We ran HSE06 on AgBi3Sn2 (space group Cc) and found that its electronic DOS in a window of about ±0.4 eV centered on the Fermi energy is 0.130 states/eV per atom.
We ran r2SCAN on CaNiSb2V (space group F222) and found that its electronic DOS in a window of about ±0.4 eV centered on the Fermi energy is 0.497 states/eV per atom, its near-EF spin polarization is 9.27 %, its highest phonon frequency at q = 0 for the cell used in the calculation is 278.4 cm^-1 and its maximum atom-resolved spin moment is 2.074 Bohr magnetons.
When C3GeMoTi (space group P3m1) (using the TiMoSiC3 cell parameters) is calculated with LAK, the electronic DOS in a window of about ±0.4 eV centered on the Fermi energy is 0.152 states/eV per atom.
We ran HSE06 on MoN2RuTiV (space group C2) and found that its electronic DOS in a window of about ±0.4 eV centered on the Fermi energy is 0.410 states/eV per atom and its Ti2MoRuN2–V2MoRuN2 mixing energy (Imm2 endmembers as reference) is -8.289 meV atom⁻¹.
When Ga3Mn2Ru (space group P4/mmm) is calculated with optB88-vdW, the electronic DOS in a window of about ±0.4 eV centered on the Fermi energy is 0.770 states/eV per atom, the near-EF spin polarization is -26.59 % and the maximum atom-resolved spin moment is 2.764 Bohr magnetons.
When HfPtZn (space group P2_1/m) is calculated with r2SCAN+SOC, the electronic DOS in a window of about ±0.4 eV centered on the Fermi energy is 0.385 states/eV per atom.
When Al4Co5Mo2Ni (space group I4/mmm) is calculated with r2SCAN, the electronic DOS in a window of about ±0.4 eV centered on the Fermi energy is 0.611 states/eV per atom, the polycrystalline shear modulus in the Voigt-Reuss-Hill approximation is 121.9 GPa, the aggregate Young's modulus Y (VRH) is 308.7 GPa, the highest phonon frequency at q = 0 for the cell used in the calculation is 419.3 cm^-1, the MoNi3Al2–MoCo3Al2 mixing energy (P4/mmm endmembers as reference) is 9.248 meV atom⁻¹ and the Poisson's ratio νH in the Hill approximation is 0.266.
We ran LDA+U on Gd3OZr (space group P-4m2) (uniaxial ε_[001] = -4.5%, ε⊥ = 0) and found that its electronic DOS in a window of about ±0.4 eV centered on the Fermi energy is 0.873 states/eV per atom and its maximum atom-resolved spin moment is 6.985 Bohr magnetons.
When PbRh10Sn (space group C2/m) (+1% strain applied along the [100] axis) is calculated with HSE06, the electronic DOS in a window of about ±0.4 eV centered on the Fermi energy is 0.787 states/eV per atom, the elastic strain energy is 0.862 meV atom⁻¹ and the uniaxial stress (+ tensile, − compressive) is 1.971 GPa.
When Co4Ag (space group Immm) is calculated with PBEsol, the electronic DOS in a window of about ±0.4 eV centered on the Fermi energy is 1.038 states/eV per atom, the near-EF spin polarization is -66.23 %, the highest phonon frequency at q = 0 for the cell used in the calculation is 288.7 cm^-1 and the maximum atom-resolved spin moment is 1.701 Bohr magnetons.
We ran HSE06 on CaPdRuSi2 (space group F222) and found that its electronic DOS in a window of about ±0.4 eV centered on the Fermi energy is 0.268 states/eV per atom and its highest phonon frequency at q = 0 for the cell used in the calculation is 411.1 cm^-1.
When Mo2Ta (space group P4/mmm) is calculated with optB88-vdW, the electronic DOS in a window of about ±0.4 eV centered on the Fermi energy is 0.558 states/eV per atom.
We ran WC on Ge7SiSn4 (space group P3m1) (-1% (0001) biaxial strain) and found that its electronic DOS in a window of about ±0.4 eV centered on the Fermi energy is 0.162 states/eV per atom.
When AgAu3Ba4Sb4 (space group C2) is calculated with PBEsol, the electronic DOS in a window of about ±0.4 eV centered on the Fermi energy is 0.304 states/eV per atom and the BaAgSb–BaAuSb mixing energy (I41md endmembers as reference) is 0.732 meV atom⁻¹.
When Au8FeMnSc2 (space group I4/mmm) is calculated with PBEsol, the electronic DOS in a window of about ±0.4 eV centered on the Fermi energy is 0.533 states/eV per atom, the near-EF spin polarization is -30.87 % and the maximum atom-resolved spin moment is 3.951 Bohr magnetons.
We ran LDA on WNi3MgZn (space group I4/mmm) and found that its electronic DOS in a window of about ±0.4 eV centered on the Fermi energy is 0.540 states/eV per atom.
When Fe2O4Pb (space group Fd-3m) is calculated with LDA (remark: not the ground state), the electronic DOS in a window of about ±0.4 eV centered on the Fermi energy is 0.890 states/eV per atom, the near-EF spin polarization is -23.78 % and the maximum atom-resolved spin moment is 3.779 Bohr magnetons.
We ran HSE06 on N2TiV (space group C2/m) (remark: doubtful: a missing or small moment may come from starting with too little spin, or none) and found that its electronic DOS in a window of about ±0.4 eV centered on the Fermi energy is 0.395 states/eV per atom.
When Hf3TiSe5Te3 (space group P3m1) (at 8 GPa) is calculated with rVV10, the electronic DOS in a window of about ±0.4 eV centered on the Fermi energy is 0.326 states/eV per atom.
When Fe3Zn (space group R-3m) is calculated with HSE06, the electronic DOS in a window of about ±0.4 eV centered on the Fermi energy is 0.416 states/eV per atom, the near-EF spin polarization is -48.14 % and the maximum atom-resolved spin moment is 3.073 Bohr magnetons.
We ran PBEsol on CoGeNi2PtSi (space group P4mm) and found that its electronic DOS in a window of about ±0.4 eV centered on the Fermi energy is 0.708 states/eV per atom and its highest phonon frequency at q = 0 for the cell used in the calculation is 397.3 cm^-1.
We ran LDA on CdLa10Mg (space group I4/mmm) and found that its electronic DOS in a window of about ±0.4 eV centered on the Fermi energy is 1.341 states/eV per atom.
We ran HISS on CNTi2 (space group P3m1) and found that its electronic DOS in a window of about ±0.4 eV centered on the Fermi energy is 0.217 states/eV per atom.
When As3B5In2N4 (space group Cm) is calculated with HSE06, the electronic DOS in a window of about ±0.4 eV centered on the Fermi energy is 0.141 states/eV per atom.
We ran rVV10 on F8InPd2 (space group C2/m) and found that its electronic DOS in a window of about ±0.4 eV centered on the Fermi energy is 0.262 states/eV per atom.
When titanium trialuminide (TiAl3) (space group I4/mmm) (using the CrAl3 cell parameters) is calculated with r2SCAN, the electronic DOS in a window of about ±0.4 eV centered on the Fermi energy is 0.485 states/eV per atom and the highest phonon frequency at q = 0 for the cell used in the calculation is 401.9 cm^-1.
We ran WC on cobalt digermanide (CoGe2) (space group Cmce) (-0.75% (001) biaxial strain) and found that its electronic DOS in a window of about ±0.4 eV centered on the Fermi energy is 0.437 states/eV per atom.
We ran HISS on Se8Te3W (space group R-3m) (pressure: 1 GPa) (remark: doubtful) and found that its electronic DOS in a window of about ±0.4 eV centered on the Fermi energy is 0.278 states/eV per atom.
When Ge4MoW (space group P4/mmm) is calculated with HISS, the electronic DOS in a window of about ±0.4 eV centered on the Fermi energy is 0.102 states/eV per atom.
In the lab, Ag (Fm-3m) shows a plasma energy of 9.17 eV (Drude fit to measured dielectric function). We ran PBEsol on elemental silver (Ag) (space group Fm-3m) and found that its electronic DOS in a window of about ±0.4 eV centered on the Fermi energy is 0.262 states/eV per atom, its ħω_p (directional average) is 9.207 eV and its ρ0λ averaged over transport directions is 8.336 10⁻¹⁶ Ω m².
When Zr2CN (space group P3m1) is calculated with HISS, the electronic DOS in a window of about ±0.4 eV centered on the Fermi energy is 0.191 states/eV per atom.
When Cr3Sb8W (space group P422) (-3.6% (110) biaxial strain, out-of-plane dimension fixed) is calculated with LDA, the electronic DOS in a window of about ±0.4 eV centered on the Fermi energy is 0.708 states/eV per atom, the near-EF spin polarization is 22.09 % and the maximum atom-resolved spin moment is 2.599 Bohr magnetons.